Relaxed structures from a DFT study of these cases:
- a regular Si-Si bond with added 2 F near the interface of SiO2 on Si0.75Ge0.25(001) strained to Si
- a regular Si-Si bond near the interface of SiO2 on Si0.75Ge0.25(001) strained to Si

They can include metastable forms and reference structures, such as a clean host or a free molecule. Learned potentials proposed many of the starting structures, and made any amorphous part.

A periodic cell (F2Ge20H6O69Si113, charge +2), relaxed in HSE06:
210
Lattice="10.8886 0 0 0 10.8886 0 0.5327 0.1803 30.2467" pbc="T T T"
O 2.821 8.208 0.167
O 8.322 2.723 0.277
Si 1.665 7.116 0.604
Si 3.944 9.328 0.624
Si 1.289 1.294 0.721
Si 4.435 4.132 0.65
Si 7.259 1.571 0.784
Si 7.464 7.388 0.774
Si 9.158 9.111 0.759
Si 9.434 3.79 0.856
Si 2.826 5.43 1.842
Si 5.584 8.212 1.937
Si 2.827 0.041 1.968
Si 8.315 5.533 1.982
Si 0.103 8.21 1.977
Si 5.689 2.773 2.068
Si 8.303 10.856 2.104
Si 0.049 2.618 2.181
Si 4.208 1.409 3.315
Si 1.504 4.085 3.302
Si 4.204 6.789 3.253
Si 1.473 9.563 3.342
Si 6.998 4.159 3.405
Si 9.697 6.815 3.372
Si 6.85 9.559 3.396
Si 9.616 1.289 3.522
Si 2.867 8.179 4.642
Si 2.866 2.766 4.686
Ge 0.134 5.413 4.742
Ge 5.522 5.452 4.736
Si 8.288 8.194 4.689
Si 8.308 2.764 4.774
Ge 0.121 10.826 4.836
Ge 5.497 10.913 4.771
Ge 1.514 1.411 6.134
Si 4.169 4.077 6.133
Ge 1.521 6.84 6.106
Ge 6.934 6.85 6.125
Si 4.144 9.506 6.124
Ge 6.914 1.414 6.152
Si 9.655 4.07 6.165
Si 9.592 9.481 6.167
Si 11.001 2.735 7.536
Si 5.519 2.753 7.518
Si 2.844 5.442 7.506
Si 8.287 5.437 7.497
Si 5.528 8.197 7.504
Si 10.978 8.153 7.499
Si 2.83 10.877 7.507
Si 8.27 10.885 7.514
Si 6.913 4.086 8.848
Si 1.447 9.518 8.84
Si 4.168 1.376 8.851
Si 9.613 1.373 8.868
Si 1.491 4.081 8.873
Si 4.175 6.824 8.86
Si 9.625 6.802 8.858
Si 6.9 9.535 8.867
Si 2.854 2.737 10.233
Si 8.257 2.742 10.218
Ge 5.538 5.437 10.242
Ge 10.973 5.419 10.249
Si 2.813 8.189 10.203
Si 8.271 8.17 10.199
Ge 5.508 10.898 10.249
Ge 10.952 10.852 10.244
Ge 1.487 1.365 11.616
Si 4.19 4.064 11.648
Si 9.582 4.065 11.624
Ge 1.47 6.838 11.645
Si 4.124 9.522 11.614
Si 9.563 9.488 11.626
Ge 6.895 1.409 11.664
Ge 6.926 6.833 11.651
Si 10.927 2.688 12.942
Si 2.867 5.441 12.993
Si 8.286 5.44 13.037
Si 5.511 8.222 12.971
Si 10.9 8.15 13.008
Si 2.795 10.842 13.026
Si 8.205 10.825 12.992
Si 5.522 2.768 13.093
Si 1.369 4.109 14.227
Si 9.587 1.292 14.271
Si 1.384 9.475 14.338
Si 4.197 1.274 14.385
Si 9.565 6.827 14.436
Si 4.192 6.871 14.353
Si 6.817 9.532 14.397
Si 6.979 4.089 14.462
Si 2.904 2.876 15.462
Si 10.93 10.852 15.649
Si 8.357 2.646 15.726
Ge 11 5.444 15.737
Ge 5.887 5.844 15.732
Si 2.775 8.177 15.684
F 4.089 3.975 15.773
Si 8.181 8.209 15.77
Ge 5.53 10.9 15.904
O 1.112 1.074 16.34
Si 10.021 3.707 16.998
Si 1.688 6.625 17.036
Si 3.899 9.617 17.105
Si 9.349 9.787 17.108
Si 7.214 1.192 17.161
O 2.469 2.915 17.232
Si 0.827 2.184 17.484
O 2.876 5.586 17.528
Ge 6.844 7.171 17.575
O 8.298 10.936 17.638
H 2.944 10.545 17.769
Si 3.273 4.168 18.121
O 4.85 3.961 18.232
O 6.644 2.035 18.441
H 9.588 4.066 18.359
O 0.979 7.232 18.355
O 9.88 8.964 18.411
Si 5.233 8.575 18.662
O 0.547 1.448 18.869
Si 6.132 3.409 19.121
O 7.347 4.488 19.135
O 9.502 6.405 19.146
Si 10.536 7.67 19.155
Si 7.938 5.996 19.424
F 2.523 3.961 19.47
O 5.86 9.857 19.461
O 4.689 7.521 19.788
Si 10.969 1.26 20.434
O 5.539 3.181 20.576
O 10.993 8.121 20.622
O 9.36 1.145 20.663
O 0.719 10.734 20.904
O 7.756 6.285 20.999
Si 5.635 10.394 20.988
O 4.649 0.773 21.062
O 0.614 2.572 21.153
Si 4.551 7.647 21.419
O 7.067 10.869 21.512
Si 4.664 2.291 21.623
Si 10.94 9.418 21.597
O 3.159 2.788 21.713
Si 8.611 0.254 21.824
O 1.571 4.928 21.824
O 3.04 7.216 21.767
O 4.94 9.175 21.8
O 9.374 9.72 21.864
Si 1.68 3.319 22.102
O 5.548 6.66 22.192
Si 7.037 6.105 22.46
Si 2.356 6.057 22.675
O 7.017 4.549 22.901
O 5.411 2.432 23.034
O 0.818 9.127 22.967
O 8.732 0.991 23.238
O 3.53 5.243 23.419
O 1.26 2.907 23.59
O 7.734 6.982 23.614
O 1.415 6.728 23.785
Si 6.297 3.479 23.897
Si 0.692 8.103 24.216
H 1.742 3.278 24.333
O 10.045 7.766 24.482
Si 8.172 1.209 24.739
O 7.329 2.59 24.747
O 5.372 4.296 24.931
Si 3.978 5.1 24.956
Si 8.617 7.236 24.957
O 7.259 10.813 25.159
O 1.36 8.75 25.507
O 2.784 4.231 25.624
O 4.152 6.562 25.591
O 9.44 1.416 25.71
O 8.751 5.826 25.749
O 7.992 8.383 25.915
O 5.481 8.85 25.975
Si 6.927 9.577 26.17
H 2.89 10.653 26.155
O 0.804 2.718 26.462
Si 4.59 7.68 26.678
Si 2.18 9.487 26.69
Si 10.194 2.237 26.877
Si 2.078 3.585 26.929
O 9.357 3.596 27.19
Si 8.992 5.18 27.217
O 3.263 8.402 27.261
O 3.16 2.622 27.624
O 5.309 4.188 27.684
O 6.958 10.211 27.664
O 5.435 6.87 27.809
O 1.132 9.979 27.82
O 1.682 4.792 27.907
O 10.217 6.01 27.905
O 5.423 1.481 27.995
O 10.351 1.187 28.105
O 7.632 5.374 28.06
Si 4.613 2.844 28.282
Si 6.055 5.474 28.357
Si 6.179 0.251 28.736
Si 0.59 5.55 28.814
Si 11.035 10.782 28.815
O 9.937 9.755 29.432
O 1.362 6.77 29.537
O 5.116 10.215 29.539
H 7.729 7.328 29.587
O 7.234 0.931 29.741
O 4.452 3.139 29.867
O 10.902 4.498 29.884
H 2.381 2.422 30.004
O 5.808 5.381 29.964
O 0.951 0.379 30.124

A periodic cell (F2Ge20H6O69Si113, charge +1, net moment 1 μB), relaxed in HSE06:
210
Lattice="10.8886 0 0 0 10.8886 0 0.5327 0.1803 30.2467" pbc="T T T"
O 2.82 8.206 0.166
O 8.322 2.721 0.275
Si 1.665 7.114 0.608
Si 3.944 9.326 0.627
Si 1.291 1.294 0.725
Si 4.435 4.132 0.654
Si 7.257 1.57 0.786
Si 7.465 7.389 0.777
Si 9.159 9.113 0.761
Si 9.435 3.789 0.856
Si 2.826 5.428 1.846
Si 5.584 8.212 1.941
Si 2.828 0.04 1.971
Si 8.318 5.533 1.982
Si 0.103 8.209 1.98
Si 5.689 2.773 2.072
Si 8.301 10.856 2.107
Si 0.048 2.618 2.183
Si 4.209 1.407 3.32
Si 1.503 4.083 3.308
Si 4.205 6.788 3.258
Si 1.474 9.562 3.347
Si 7 4.159 3.407
Si 9.698 6.814 3.376
Si 6.85 9.558 3.401
Si 9.616 1.289 3.525
Si 2.867 8.178 4.649
Si 2.866 2.764 4.692
Ge 0.134 5.412 4.749
Ge 5.525 5.453 4.739
Si 8.288 8.192 4.696
Si 8.308 2.763 4.78
Ge 0.122 10.826 4.84
Ge 5.497 10.912 4.778
Ge 1.513 1.409 6.142
Si 4.173 4.077 6.134
Ge 1.522 6.839 6.113
Ge 6.935 6.849 6.134
Si 4.144 9.504 6.132
Ge 6.915 1.414 6.16
Si 9.653 4.069 6.173
Si 9.594 9.481 6.172
Si 11.001 2.734 7.545
Si 5.519 2.755 7.523
Si 2.85 5.44 7.509
Si 8.286 5.436 7.508
Si 5.528 8.197 7.515
Si 10.979 8.152 7.506
Si 2.83 10.876 7.517
Si 8.272 10.884 7.52
Si 4.17 1.378 8.857
Si 9.611 1.373 8.877
Si 1.497 4.082 8.876
Si 6.91 4.087 8.86
Si 4.177 6.817 8.87
Si 9.627 6.802 8.866
Si 1.45 9.513 8.851
Si 6.901 9.537 8.876
Si 2.858 2.74 10.24
Si 8.255 2.745 10.23
Si 2.817 8.182 10.215
Si 8.265 8.165 10.209
Ge 5.536 5.435 10.261
Ge 10.986 5.423 10.252
Ge 10.951 10.849 10.25
Ge 5.511 10.905 10.256
Ge 1.49 1.363 11.617
Si 9.586 4.078 11.623
Si 4.142 9.511 11.616
Si 9.56 9.485 11.632
Ge 6.885 1.421 11.68
Si 4.184 4.061 11.671
Ge 1.48 6.829 11.665
Ge 6.926 6.832 11.67
Si 10.924 2.69 12.931
Si 2.873 5.441 13.031
Si 8.279 5.426 13.046
Si 10.899 8.147 13.015
Si 5.497 8.2 12.996
Si 2.8 10.828 13.011
Si 8.195 10.823 12.992
Si 5.522 2.779 13.126
Si 1.363 4.09 14.235
Si 9.582 1.296 14.259
Si 1.387 9.479 14.336
Si 4.184 1.253 14.383
Si 4.232 6.837 14.397
Si 9.553 6.832 14.439
Si 6.825 9.519 14.404
Si 6.95 4.148 14.487
Si 2.833 2.789 15.484
Si 10.949 10.881 15.641
Si 8.337 2.662 15.688
Ge 10.989 5.441 15.728
Si 2.784 8.173 15.666
F 4.034 3.853 15.802
Ge 5.819 5.781 15.836
Si 8.234 8.263 15.789
Ge 5.533 10.892 15.9
O 1.129 1.135 16.299
Si 9.985 3.713 16.987
Si 1.682 6.631 17.014
Si 7.223 1.206 17.138
Si 3.903 9.604 17.103
Si 9.39 9.834 17.094
O 2.416 2.905 17.266
Si 0.791 2.201 17.483
O 2.861 5.586 17.503
Ge 6.894 7.231 17.513
O 8.322 10.972 17.634
H 2.951 10.539 17.765
Si 3.223 4.171 18.121
O 4.775 3.913 18.32
H 9.541 4.074 18.344
O 0.978 7.238 18.34
O 6.652 2.06 18.413
O 9.91 9.005 18.41
Si 5.269 8.566 18.639
O 0.516 1.43 18.853
Si 6.13 3.419 19.112
O 7.311 4.531 19.105
O 9.498 6.428 19.139
Si 10.536 7.686 19.131
F 2.407 4.029 19.448
Si 7.916 6.042 19.38
O 5.866 9.857 19.463
O 4.715 7.515 19.776
Si 10.963 1.25 20.42
O 5.636 3.15 20.603
O 10.997 8.117 20.612
O 9.356 1.141 20.671
O 0.716 10.729 20.898
O 7.75 6.295 20.977
Si 5.633 10.384 20.984
O 4.653 0.767 21.08
O 0.626 2.552 21.148
Si 4.558 7.638 21.398
O 7.063 10.855 21.531
Si 4.693 2.295 21.608
O 3.193 2.825 21.63
Si 10.94 9.41 21.582
O 3.046 7.197 21.748
Si 8.609 0.244 21.823
O 1.559 4.914 21.846
O 4.932 9.167 21.797
O 9.376 9.713 21.867
Si 1.711 3.301 22.071
O 5.548 6.66 22.197
Si 7.044 6.108 22.434
Si 2.361 6.05 22.667
O 7.022 4.554 22.896
O 0.818 9.124 22.957
O 5.381 2.449 23.052
O 8.734 0.982 23.241
O 3.537 5.239 23.416
O 1.356 2.843 23.567
O 7.747 6.979 23.597
O 1.432 6.731 23.784
Si 6.296 3.49 23.89
Si 0.7 8.104 24.206
H 1.829 3.245 24.3
O 10.056 7.761 24.488
Si 8.168 1.213 24.733
O 7.328 2.595 24.737
O 5.387 4.317 24.936
Si 8.619 7.236 24.942
Si 3.986 5.105 24.951
O 7.253 10.821 25.164
O 1.366 8.759 25.497
O 2.797 4.23 25.624
O 4.145 6.568 25.59
O 9.435 1.422 25.708
O 8.748 5.831 25.746
O 7.991 8.386 25.899
O 5.48 8.852 25.978
Si 6.926 9.579 26.167
H 2.891 10.658 26.161
O 0.804 2.721 26.455
Si 4.587 7.682 26.678
Si 2.179 9.489 26.686
Si 10.194 2.241 26.872
Si 2.078 3.587 26.922
O 9.359 3.602 27.185
Si 8.991 5.185 27.213
O 3.261 8.405 27.261
O 3.155 2.624 27.626
O 5.309 4.184 27.685
O 6.959 10.209 27.664
O 5.431 6.867 27.807
O 1.126 9.979 27.813
O 1.677 4.796 27.897
O 10.215 6.014 27.904
O 5.417 1.476 27.995
O 10.352 1.19 28.1
O 7.629 5.375 28.056
Si 4.61 2.842 28.284
Si 6.053 5.472 28.356
Si 6.179 0.248 28.736
Si 0.588 5.55 28.813
Si 11.035 10.786 28.813
O 9.937 9.76 29.433
O 1.362 6.766 29.537
O 5.117 10.211 29.539
H 7.729 7.33 29.589
O 7.233 0.934 29.738
O 4.453 3.138 29.867
O 10.899 4.492 29.876
H 2.383 2.425 30.01
O 5.807 5.379 29.962
O 0.958 0.384 30.116

A periodic cell (F2Ge20H6O69Si113), relaxed in HSE06:
210
Lattice="10.8886 0 0 0 10.8886 0 0.5327 0.1803 30.2467" pbc="T T T"
O 2.838 8.223 0.156
O 8.336 2.746 0.278
Si 1.677 7.141 0.609
Si 3.956 9.347 0.626
Si 1.304 1.294 0.719
Si 4.436 4.157 0.687
Si 7.269 1.599 0.789
Si 7.49 7.402 0.783
Si 9.177 9.129 0.77
Si 9.449 3.807 0.873
Si 2.837 5.457 1.857
Si 5.607 8.232 1.93
Si 2.849 0.056 1.973
Si 8.343 5.55 1.995
Si 0.129 8.235 1.984
Si 5.714 2.799 2.082
Si 8.324 10.881 2.099
Si 0.074 2.629 2.178
Si 4.242 1.42 3.315
Si 1.533 4.093 3.304
Si 4.238 6.809 3.256
Si 7.034 4.176 3.417
Si 9.739 6.827 3.373
Si 1.508 9.577 3.352
Si 6.882 9.573 3.388
Si 9.649 1.3 3.521
Si 2.912 8.197 4.65
Si 2.91 2.783 4.682
Ge 0.18 5.428 4.744
Ge 5.568 5.48 4.74
Si 8.332 8.212 4.676
Ge 5.542 0.042 4.767
Si 8.353 2.779 4.778
Ge 0.163 10.845 4.838
Ge 1.569 1.424 6.129
Si 4.225 4.091 6.123
Ge 1.578 6.845 6.108
Ge 6.998 6.872 6.122
Si 4.202 9.522 6.123
Ge 6.966 1.422 6.152
Si 9.711 4.08 6.163
Si 9.639 9.486 6.157
Si 0.18 2.751 7.53
Si 5.581 2.775 7.509
Si 2.915 5.453 7.504
Si 8.359 5.459 7.489
Si 0.144 8.163 7.488
Si 5.6 8.223 7.499
Si 2.897 10.901 7.5
Si 8.329 10.89 7.506
Si 4.236 1.402 8.846
Si 9.684 1.374 8.843
Si 6.99 4.107 8.828
Si 4.265 6.835 8.842
Si 1.515 9.527 8.81
Si 1.572 4.084 8.868
Si 9.706 6.806 8.863
Si 6.967 9.554 8.878
Si 2.936 2.755 10.248
Si 8.343 2.759 10.179
Ge 0.194 5.428 10.249
Ge 5.628 5.452 10.232
Si 2.896 8.204 10.159
Si 8.342 8.17 10.195
Ge 5.581 10.942 10.248
Ge 11.039 10.866 10.214
Ge 1.568 1.357 11.612
Ge 6.968 1.481 11.644
Si 9.695 4.04 11.591
Ge 1.631 6.825 11.625
Si 4.178 9.55 11.572
Si 9.671 9.486 11.586
Si 4.288 4.093 11.652
Ge 7.018 6.827 11.662
Si 11.05 2.7 12.949
Si 11.051 8.138 12.934
Si 5.539 8.234 12.906
Si 8.313 10.877 12.886
Si 8.409 5.385 12.997
Si 3.028 5.478 13.043
Si 2.874 10.847 13.035
Si 5.619 2.834 13.123
Si 9.673 1.286 14.23
Si 1.553 4.088 14.231
Si 6.913 9.568 14.21
Si 9.755 6.778 14.314
Si 1.478 9.432 14.34
Si 4.239 1.348 14.364
Si 4.376 6.908 14.436
Si 7.071 4.182 14.511
Si 8.061 7.945 15.425
Si 2.994 2.882 15.621
Si 10.775 10.602 15.585
Si 8.413 2.627 15.673
Ge 11.145 5.389 15.716
Ge 6.357 6.221 15.727
Ge 5.613 10.891 15.748
Si 2.859 8.143 15.753
F 4.17 3.944 15.903
O 0.727 0.551 16.712
Si 10.123 3.606 16.906
Si 9.129 9.457 16.904
Si 4.005 9.706 17.049
Si 7.277 1.1 17.051
O 2.341 2.499 17.078
Si 1.808 6.529 17.128
Si 0.826 1.98 17.452
O 8.239 10.724 17.469
H 3.072 10.726 17.588
O 2.989 5.569 17.736
Ge 6.169 6.705 18.143
H 9.671 4.046 18.236
O 9.792 8.787 18.232
O 6.791 1.867 18.406
O 5.058 3.847 18.369
O 0.929 7.101 18.371
Si 4.339 5.297 18.603
Si 5.124 8.712 18.808
O 0.555 1.635 19.001
O 9.38 6.333 19.107
Si 10.444 7.568 19.07
Si 6.319 3.206 19.17
O 7.58 4.235 19.326
Si 7.894 5.827 19.554
O 5.913 9.87 19.659
O 4.194 7.976 19.947
F 3.846 5.266 20.114
Si 10.937 1.293 20.485
O 10.849 8.109 20.533
O 5.783 2.87 20.64
O 9.318 1.186 20.715
O 0.63 10.714 20.9
O 7.857 6.166 21.143
O 4.516 0.68 21.233
Si 5.62 10.401 21.17
O 3.172 2.885 21.344
O 0.56 2.523 21.367
Si 4.427 7.765 21.541
Si 10.831 9.381 21.528
Si 4.625 2.254 21.577
O 7.005 11.012 21.698
O 9.272 9.714 21.833
Si 8.588 0.288 21.867
O 1.563 4.915 21.895
O 5.502 6.657 22.012
Si 1.778 3.297 22.065
O 2.967 7.332 22.057
O 5.028 9.183 22.068
Si 6.937 6.084 22.472
Si 2.302 6.05 22.779
O 6.854 4.539 22.939
O 0.702 9.024 22.899
O 5.133 2.505 23.092
O 8.827 0.958 23.312
O 3.518 5.256 23.489
O 1.713 2.782 23.585
O 7.53 6.959 23.701
Si 6.151 3.453 23.909
O 1.285 6.643 23.882
Si 0.567 8.059 24.185
H 2.14 3.275 24.289
O 9.905 7.767 24.437
Si 8.137 1.202 24.744
O 7.217 2.525 24.675
O 5.335 4.277 25.035
Si 3.965 5.112 25.019
Si 8.504 7.225 24.97
O 7.242 10.79 25.16
O 1.22 8.75 25.474
O 4.146 6.579 25.638
O 2.756 4.257 25.674
O 9.34 1.474 25.785
O 8.718 5.828 25.772
O 7.917 8.359 25.974
O 5.421 8.899 26.033
H 2.803 10.637 26.042
Si 6.887 9.59 26.195
O 0.745 2.747 26.497
Si 2.084 9.496 26.617
Si 4.529 7.72 26.714
Si 10.135 2.277 26.928
Si 2.024 3.608 26.955
O 3.165 8.425 27.226
O 9.313 3.64 27.262
Si 8.947 5.223 27.254
O 3.109 2.658 27.673
O 5.244 4.246 27.727
O 6.943 10.262 27.672
O 1.075 10.034 27.764
O 1.634 4.839 27.904
O 5.358 6.929 27.875
O 5.392 1.53 28.01
O 10.165 6.057 27.952
O 7.572 5.435 28.069
O 10.31 1.227 28.155
Si 4.571 2.886 28.314
Si 6.001 5.529 28.391
Si 6.162 0.299 28.742
Si 0.56 5.594 28.832
Si 11.018 10.809 28.815
O 9.939 9.766 29.436
O 1.352 6.805 29.546
O 5.107 10.251 29.538
H 7.769 7.339 29.593
O 7.223 0.979 29.741
O 4.443 3.165 29.902
O 10.908 4.523 29.897
H 2.39 2.418 29.998
O 5.798 5.417 29.999
O 0.976 0.377 30.108

A periodic cell (Ge20H6O69Si113), relaxed in r2SCAN:
208
Lattice="10.8886 0 0 0 10.8886 0 0.5327 0.1803 30.2467" pbc="T T T"
O 2.835 8.243 0.131
O 8.342 2.758 0.255
Si 1.672 7.156 0.583
Si 3.957 9.364 0.611
Si 1.307 1.321 0.7
Si 4.441 4.155 0.672
Si 7.277 1.606 0.772
Si 7.491 7.419 0.77
Si 9.181 9.139 0.77
Si 9.45 3.825 0.858
Si 2.839 5.468 1.836
Si 5.612 8.256 1.925
Si 2.864 0.091 1.958
Si 8.354 5.573 1.988
Si 0.143 8.255 1.979
Si 8.337 0.013 2.097
Si 5.731 2.818 2.075
Si 0.079 2.652 2.17
Si 4.245 6.828 3.246
Si 4.258 1.449 3.318
Si 1.542 4.118 3.304
Si 1.523 9.608 3.344
Si 7.048 4.2 3.415
Si 9.753 6.852 3.374
Si 6.892 9.6 3.391
Si 9.66 1.326 3.522
Si 2.93 8.23 4.648
Si 2.932 2.821 4.693
Ge 5.588 5.514 4.738
Si 8.353 8.247 4.686
Ge 5.564 0.078 4.775
Si 8.373 2.812 4.785
Ge 0.2 5.464 4.751
Ge 0.185 10.88 4.839
Ge 1.59 1.458 6.135
Si 4.255 4.137 6.139
Ge 1.599 6.886 6.118
Ge 7.018 6.906 6.127
Si 4.223 9.559 6.128
Ge 6.989 1.46 6.165
Si 9.735 4.118 6.171
Si 9.667 9.527 6.17
Si 2.925 0.057 7.512
Si 8.362 0.052 7.525
Si 0.212 2.794 7.542
Si 5.619 2.822 7.531
Si 2.948 5.51 7.523
Si 8.388 5.505 7.5
Si 0.179 8.213 7.51
Si 5.631 8.268 7.507
Si 1.55 9.583 8.843
Si 9.722 1.426 8.873
Si 4.264 1.452 8.863
Si 1.612 4.127 8.88
Si 7.036 4.157 8.859
Si 4.298 6.903 8.872
Si 9.739 6.85 8.88
Si 6.996 9.604 8.892
Si 8.407 2.824 10.228
Ge 5.66 5.505 10.247
Si 8.377 8.226 10.212
Si 2.948 8.293 10.212
Ge 5.617 0.114 10.265
Si 2.969 2.801 10.279
Ge 0.244 5.476 10.257
Ge 0.197 10.933 10.255
Si 9.795 4.092 11.646
Ge 1.678 6.875 11.63
Si 9.705 9.547 11.604
Si 4.216 9.669 11.647
Ge 1.612 1.418 11.68
Ge 7.001 1.543 11.66
Si 4.327 4.149 11.676
Ge 7.047 6.883 11.673
Si 11.112 8.199 12.927
Si 5.582 8.31 12.924
Si 8.351 10.954 12.903
Si 8.474 5.455 12.989
Si 0.269 2.777 13.067
Si 3.073 5.539 13.067
Si 2.94 0.102 13.167
Si 5.668 2.906 13.154
Si 6.951 9.65 14.226
Si 9.707 1.342 14.272
Si 9.812 6.851 14.306
Si 1.709 4.161 14.385
Si 4.419 6.97 14.443
Si 1.53 9.464 14.36
Si 7.152 4.239 14.498
Si 4.291 1.568 14.551
Si 8.161 8.058 15.423
Ge 6.483 6.315 15.615
Si 10.852 10.66 15.602
Si 8.433 2.675 15.732
Ge 11.142 5.445 15.734
Si 2.861 8.142 15.805
Ge 5.63 10.932 15.786
Si 3.228 3.209 15.974
O 0.932 0.704 16.542
Si 10.16 3.652 16.951
Si 9.206 9.537 16.969
Si 7.285 1.121 17.087
Si 4.01 9.721 17.07
Si 1.739 6.544 17.21
O 2.397 2.62 17.311
Si 0.879 2.026 17.468
O 8.3 10.794 17.514
Si 4.277 4.827 17.596
H 3.104 10.74 17.661
O 2.82 5.529 17.93
Ge 6.014 6.515 17.965
H 9.742 4.096 18.295
O 9.77 8.862 18.343
O 0.842 7.125 18.431
O 6.74 1.812 18.458
O 4.881 3.688 18.606
Si 5.046 8.543 18.759
O 0.45 1.46 18.923
O 9.229 6.37 19.045
Si 10.343 7.562 19.12
Si 6.265 3.132 19.254
O 7.51 4.183 19.297
Si 7.756 5.794 19.481
O 5.886 9.664 19.641
O 4.135 7.78 19.898
Si 10.907 1.174 20.442
O 10.727 7.996 20.629
O 9.29 1.1 20.708
O 5.866 2.767 20.758
O 0.596 10.598 20.882
O 7.723 6.14 21.078
Si 5.59 10.267 21.13
O 4.514 0.585 21.206
O 0.609 2.405 21.279
O 3.227 2.852 21.33
Si 4.343 7.647 21.501
Si 4.645 2.149 21.615
Si 10.793 9.302 21.583
O 6.975 10.877 21.664
O 1.544 4.823 21.82
Si 8.544 0.236 21.876
O 9.258 9.677 21.946
Si 1.79 3.208 22.009
O 5.373 6.503 21.995
O 2.868 7.246 22.009
O 4.955 9.062 22.025
Si 6.847 5.999 22.434
Si 2.223 5.963 22.746
O 6.823 4.45 22.907
O 0.708 8.966 22.94
O 5.106 2.393 23.153
O 8.734 1 23.282
O 1.693 2.709 23.537
O 3.45 5.194 23.466
O 7.426 6.893 23.664
O 1.189 6.531 23.849
Si 6.119 3.4 23.924
H 2.137 3.191 24.242
Si 0.499 7.958 24.186
O 9.816 7.703 24.353
O 7.183 2.517 24.75
Si 8.107 1.191 24.752
Si 8.423 7.166 24.919
O 5.307 4.281 25.011
Si 3.925 5.097 24.994
O 7.229 10.758 25.143
O 1.116 8.577 25.534
O 4.099 6.578 25.593
O 2.735 4.227 25.663
O 8.666 5.776 25.73
O 9.341 1.442 25.768
O 7.86 8.303 25.937
H 2.699 10.517 25.898
O 5.377 8.904 26.019
Si 6.861 9.56 26.178
O 0.734 2.731 26.499
Si 2.017 9.418 26.587
Si 4.496 7.707 26.687
Si 10.12 2.26 26.92
Si 2.02 3.588 26.957
O 9.287 3.619 27.247
Si 8.932 5.205 27.223
O 3.131 8.396 27.223
O 3.112 2.632 27.665
O 5.241 4.237 27.703
O 1.058 10.034 27.737
O 6.954 10.233 27.657
O 5.344 6.916 27.835
O 1.652 4.83 27.907
O 10.173 6.044 27.885
O 5.415 1.522 27.975
O 7.572 5.438 28.062
O 10.288 1.224 28.159
Si 4.58 2.869 28.296
Si 5.995 5.524 28.368
Si 6.178 0.29 28.72
Si 0.558 5.604 28.8
Si 11.019 10.81 28.806
O 9.943 9.767 29.432
O 1.337 6.831 29.514
O 5.107 10.253 29.512
H 7.769 7.36 29.577
O 7.239 0.973 29.722
O 4.471 3.143 29.89
O 10.892 4.542 29.869
H 2.36 2.466 29.977
O 5.787 5.425 29.977
O 1 0.386 30.085
